amorphous InGaZnO4 (cooled at 270 K/ps), O atom (bonded to 2 Ga and 1 Zn; 2.58 Å from the defect) at an O vacancy holding one H (charge -1; as H on metal; the missing O was bonded to 2 In and 1 Ga; nearest metals Ga at 1.6 Å, In at 2.1 Å, In at 2.7 Å, Ga at 3.5 Å and Ga at 3.6 Å); DFT-r2SCAN (remark: not checked against measurements; a learned potential made the glass; it may ionize in a larger cell; metals trap two of the electrons, and in HSE06 such forms are almost never as stable as charge +1; without the cell's charged background, about 0.2 eV higher per unit of positive charge; with the core hole its sign may differ); initial-state contribution to the O 1s binding energy shift from the average over O atoms in the defect-free film -0.19 eV; initial-state ΔBE(O 1s) vs. the same atom without the defect -0.31 eV
bilayer model 2 of a-SiO₂ on top of a-InGaZnO₄, Si atom (bonded to 4 O at 1.57 to 1.77 Å; 2.1 Å from the defect's centre; 5.9 Å into the amorphous SiO2 from the interface) at an O vacancy (charge +2; 4.4 Å into the amorphous SiO2 from the interface) in a stack; HSE06 ΔSCF (remark: atoms' shifts narrowly missed their lab check; one small model of the interface; not converged with the cell's size; the frozen core made Si's shifts 12% too large in test molecules); Si 2p chemical shift relative to the same atom in the absence of the defect 2.46 eV
amorphous In-Ga-Zn oxide (In:Ga:Zn = 1:4:1), O atom (bonded to 2 Ga and 1 Zn; 3.92 Å from the defect) at interstitial H (charge -1; as a hydroxyl; nearest metals Ga at 2.4 Å, Ga at 2.4 Å, Ga at 2.4 Å, Ga at 2.5 Å and Ga at 2.8 Å); DFT-r2SCAN (remark: such values missed their lab check; a learned potential made the glass; it may ionize in a larger cell; metals trap two of the electrons, and in HSE06 such forms are almost never as stable as charge +1); ¹⁷O quadrupolar coupling constant C_Q 4.74 MHz; quadrupole asymmetry parameter η 0.42
one K atom on free-standing monolayer GaS with one S vacancy in the upper face; r²SCAN+rVV10 (remark: this method missed its lab check); −ΔE_ads at the most stable site, relative to the free atom 2.34 eV; lowest-energy-site energy with respect to bulk potassium -1.42 eV; ΔE at the most stable site, relative to an adatom on the defect-free sheet -1.06 eV
amorphous SiO₂ with 4.1 OH/nm², reaction [C2H3O2]* + RuCp2 → C5H5* + [C2H3O2]Ru(C5H5) (RuCp2 = bis(cyclopentadienyl)ruthenium) at a full inhibitor layer of acetic acid (bound by AcOH + OH* → C2H3O2* + H2O; 3.4 per nm²), 1.45 nm² supercell; r²SCAN+rVV10 (remark: not checked against measurements; from a constrained structure, not a true saddle; one patch of a glass that a learned potential made; the slab has a lower form); apparent barrier (transition state vs. separated reactants) 3.25 eV; activation barrier from the adsorbed state 3.93 eV
Ti on Mo's site beside a vacancy of Se in free-standing monolayer 2H-MoSe2; DFT-HSE06 (remark: such sites, shapes and spins missed their lab check); dNN(Ti–Se), q = +1 2.41 Å; QB(Ti) at q = +1 1.59 e; dNN(Ti–Se), q = 0 2.44 Å; QB(Ti) at q = 0 1.58 e; net spin magnetic moment (q = -1) 1 μ_B; dNN(Ti–Se), q = -1 2.48 Å
scandium trialuminide (Pm-3m), vacancy-mediated Mo diffusion, replacing aluminum, with an aluminum-site vacancy as its partner; optB86b-vdW on r²SCAN geometries (remark: not checked against measurements); vacancy–solute binding energy, positive for attraction 0.10 eV
(111) face of bare gold, ordered monolayer of the carboxylic acid C19H38O2 (R-COOH → RCOO* + ½ H2, R = octadecyl), 4.58 molecules per square nanometre, with 1 in the computational cell; rev-vdW-DF2 (remark: this kind of calculation missed its lab check; such tilts were far too large; without the herringbone reconstruction); chain tilt with respect to the substrate normal 38 deg
Mn substituting for Ni at the (110) twin boundary in MnP-type NiSi, 2.94 solute atoms per nm²; DFT-r2SCAN; shortest manganese-silicon distance 2.31 Å; shortest manganese-nickel distance 2.58 Å; q_Bader(Mn solute) 0.25 e; expansion normal to the boundary relative to the clean boundary 0.03 Å
dissociative electron ionisation of an isolated PO₂F molecule giving neutral PO₂, F⁺ and 2 outgoing electrons; PBE0-D3(BJ)//ωB97X-D3(BJ) (remark: not checked against measurements); reaction threshold energy from thermochemistry at 0 K 22.43 eV
α-alumina, Ru at the Al position, total spin moment of 3 μB in the +2 charge state and 2 μB in the +1 charge state; DFT-r2SCAN (remark: such values missed their lab check); emission linewidth at 0 K for electron capture by the +2 charge state 0.69 eV
gaseous MoCp(allyl)⁺, quartet, cation of: (allyl)(cyclopentadienyl)molybdenum; ωB97X-D3(BJ) (remark: a ground state's spin is unsure); net Hirshfeld charge on the Mo atom 0.65 e; charge on the Cp moiety from Hirshfeld population analysis 0.24 e; Hirshfeld partial charge on the allyl moiety 0.11 e; spin population (Hirshfeld) of the molybdenum atom 2.62; Hirshfeld α − β electron population of the cyclopentadienyl ligand 0.20; Hirshfeld spin population on the allyl ligand 0.18
cubic aluminum arsenide, Co at the Al position, charge state -1, 3 unpaired electrons, free-carrier scattering neglected, defect concentration 1 × 10²⁰ cm⁻³; r²SCAN + T-matrix and Boltzmann transport (remark: this method missed its lab check on dopants that give free carriers; the defect's scattering is probably a little low; leaves out scattering by the defect's spin or reorientation); reduction in lattice thermal conductivity at room temperature 40 %; increase in thermal resistivity at room temperature 6.6 m K/kW
the reaction Al(N(CH3)2)(Me-amd)* → Al(Me-amd)* + N(CH3)2* on Al/Ir-terminated IrAl(110), Me-amd: N,N'-dimethylacetamidinate; harmonic transition-state theory on r²SCAN+rVV10//rev-vdW-DF2 (remark: the same calculation in rev-vdW-DF2 missed its lab check on barriers); log10 of the rate constant of the forward reaction in s⁻¹ at 200 °C 2.1; log10 of the rate constant of the forward reaction in s⁻¹ at 300 °C 4.1; log10 of the rate constant of the forward reaction in s⁻¹ at 400 °C 5.5; log10 of the reverse rate coefficient in s⁻¹ per surface site at 300 °C, for unit coverages of the reacting species 6.0
Ti(N(CH3)2)4 adsorbed on Si-terminated TiSi(210) (axes b < c < a); detailed balance with unit sticking on r²SCAN+rVV10//rev-vdW-DF2 (remark: the same calculation in rev-vdW-DF2 missed its lab check on binding energies; some starts fell apart, so it may be short-lived); base-10 logarithm of the desorption rate constant in s⁻¹ at 200 °C 1.1; base-10 logarithm of the desorption rate constant in s⁻¹ at 300 °C 4.7; base-10 logarithm of the desorption rate constant in s⁻¹ at 400 °C 7.2
zinc-blende aluminum phosphide, Zr at the Al position, q = +1, n_def = 1 × 10²⁰ cm⁻³, no scattering by free carriers; PBEsol (partly with r²SCAN force constants) + T-matrix and Boltzmann transport (remark: the same calculation in r2SCAN missed its lab check on dopants that give free carriers; the defect's scattering is probably a little low; from a small supercell, whose images affect the defect strongly); reduction in lattice thermal conductivity at room temperature 57 %; increase in thermal resistivity at room temperature 16 m K/kW
reaction of the F⁻ anion with the silicon nitride model compound Si(NH₂)₂F-NH₂ to break the Si–N bond under aqueous conditions, 3 added explicit waters, c(etchant) = 1 mol/L, along the associative path; PBE0-D3(BJ)/SMD//B3LYP-D4 (remark: this method missed its lab check; ωB97M-V's Si-N barriers are far below those from measured etch rates); ΔG‡ at 25 °C (maximum rise in G from the reactants or any prior minimum) 89.0 kJ mol⁻¹; log10 of the pseudo-first-order Eyring rate constant per bond in s⁻¹ at 25 °C and 1 mol/L etchant -2.8
homogeneous gas reaction IrCl(CO)₃ + SiH₂ → Ir(SiH₂Cl)(CO)₃ (bond insertion); ωB97X-D3(BJ); Ir–Cl interatomic distance for the bond that reacts in the first reactant 2.33 Å; MBO(Ir–Cl) for the reacting bond in the first reactant 0.75; atomic charge of Ir in the first reactant from Hirshfeld population analysis 0.00 e
lanthanum-doped ZrO₂ in the polar Pca2_1 phase, La on 6.25% of cation sites with compensating V_O on 1.56% of O sites, fully relaxed Zr₃₀La₂O₆₃ supercell, one special quasi-random structure; r²SCAN+rVV10 (remark: not checked against measurements); Hill-averaged bulk modulus 196 GPa; shear modulus (Voigt–Reuss–Hill average) 97 GPa
the gas-phase reaction AuMe3(PMe3) → AuMe2(PMe3) + Me; PBE0-D3(BJ) (remark: not checked against measurements); bond dissociation energy at 298 K (as an enthalpy) 238.1 kJ mol⁻¹; entropy of reaction at 298 K and 1 bar 184 J/(mol K)
the reaction Ti(CH3CH(CH3)O)3(NH2)* → Ti(CH3CH(CH3)O)3* + NH2* on N/Ti-terminated TiN(100); RPBE//rev-vdW-DF2 (remark: this method puts whole depositions too far uphill); ΔE_rxn (species adsorbed separately) 0.77 eV
gaseous Ru(EtCp)(CO)2, name: dicarbonyl(ethylcyclopentadienyl)ruthenium; binary-encounter-Bethe (BEB) theory on Hartree-Fock orbitals with an ωB97M-V threshold (remark: not checked against measurements; Hartree-Fock's electronic state may differ from DFT's); total ionisation cross section σ_ion for 8 eV electrons 0.147 Å²; total ionisation cross section σ_ion for 10 eV electrons 0.595 Å²; total ionisation cross section σ_ion for 12 eV electrons 1.55 Å²; total ionisation cross section σ_ion for 15 eV electrons 3.48 Å²; total ionisation cross section σ_ion for 20 eV electrons 8.12 Å²; total ionisation cross section σ_ion for 30 eV electrons 16.0 Å²
monoclinic HfO2 (P21/c), interstitial Cu, charge +2, spin 1/2, about Ci symmetry, nucleus: Hf with 7 O at 2.04 to 2.23 Å and 1 Cu at 2.55 Å, 2.55 Å from the atom with the most spin, mean of 2 alike; DD-PBE0 on HSE06 geometries; site spin magnetisation (Voronoi-cell integration) -0.005 electrons
gaseous Co(CO)(NO), name: carbonyl(nitrosyl)cobalt; ωB97M-V//ωB97X-D3(BJ) (remark: spin-contaminated; not a one-electron transition, so may not be a spectrum's first strong band); ΔE_relax (cation, neutral geometry → cation geometry) -0.32 eV
isolated neutral Ar–Ga diatomic system, for the lowest-energy unrestricted determinant found; scalar-relativistic Hartree-Fock (remark: unlike r2SCAN's); net number of unpaired electrons at 0.5 Å 3
gaseous SbF, name: antimony monofluoride; ωB97M-V without VV10//ωB97X-D3(BJ) (remark: not checked against measurements); rotationally averaged electronic polarisability in the static limit 6.21 Å^3
wurtzite AlN with Sc on 41.7% of the cation sites, (0001) film at +2% biaxial strain, one quasi-random Al28Sc20N48 cell, lowest unconstrained path found for polarization reversal in 48 formula units; DFT-PBEsol (remark: not checked against measurements); transition-state energy for polarization switching, relative to the initial polar state 23.9 meV per formula unit
an isolated pair of neutral Ni and Au atoms, lowest electronic state found, head-on collision, by centre-of-mass energy; scalar-relativistic r²SCAN (remark: not checked against measurements); minimum interatomic separation R_min in a collision at 1000 eV 0.657 Å; minimum interatomic separation R_min in a collision at 3000 eV 0.4829 Å
polar orthorhombic (Pca21) Hf0.5Zr0.5O2 with Ga on 9.38% of the cation sites and V on 9.38% of the cation sites, stress-free, one quasi-random Hf13Zr13Ga3V3O64 cell, single domain, axis 1 the long one and 3 along the polarization as counted from fluorite; DFT (LDA) (remark: not checked against measurements); e33 -1.84 C/m2; e31 -1.72 C/m2; e32 -2.11 C/m2; e15 -0.09 C/m2; e24 0.86 C/m2
NiGa (Pm-3m), slip by 1/2[11-1] on (112); LDA on r²SCAN geometries (remark: not checked against measurements; the energy rises all the way to the end); unstable stacking energy, atoms relaxed only perpendicular to the fault plane 735 mJ/m²
an O vacancy in amorphous In-Zn oxide (In:Zn = 2:1); DFT-HSE06 (remark: a learned potential made the glass; not checked against measurements; the RPA puts such levels lower in energy; some of its traps are shallow in r2SCAN, and may ionise in a larger cell); sample-to-sample standard deviation of the +2/0 charge-state transition level, between the ground-state sites of each charge 0.15 eV
dissociation of adsorbed SiH₃SiH into adsorbed SiH₃ and SiH on Si-terminated C49 TiSi₂(021) (lattice parameters a < c < b); r²SCAN+rVV10//rev-vdW-DF2 (remark: not checked against measurements); ΔE_rxn (species adsorbed separately) -0.74 eV